First-principles data

HSE06 run on beta-Ga2O3 (space group C2/m), Fe on Ga's site next to Sn on Ga's site, charge +1, spin 5/2, on the Ga site with 6 O at a mean 2.00 Å and the Ga site with 6 O at a mean 2.00 Å, about C1 symmetry, nucleus: Sn with 6 O at 2.01 to 2.10 Å, part of the defect, 3.19 Å from the atom with the most spin (remark: the isotropic part lacks core polarization) finished: smallest-magnitude ¹¹⁹Sn A-tensor principal component = 0.69 MHz, principal ¹¹⁹Sn hyperfine coupling constant of intermediate magnitude = 2.86 MHz, largest-magnitude principal value of the ¹¹⁹Sn hyperfine tensor = 3.38 MHz